DFT results

a shorted MIM structure with ruthenium-terminated RuAl(001) plates and a (001)-oriented P4mm PbTiO3 insulator (17 cation planes thick, ending in TiO2, CsCl-type RuAl strained to fit the film, abrupt single-domain model) was studied in LDA on r2SCAN+rVV10 geometries (remark: the same calculation in r2SCAN+rVV10 missed its lab check; the electrode is strained by up to 8.0%; carriers spilled into the film in r2SCAN+rVV10, so barriers and fields reflect a pinned band edge, not the interface; includes any change in the interface's bonding), where its electron barrier change ΔΦ_n upon polarization switching (away from the electrode minus toward it) equals 0.72 eV.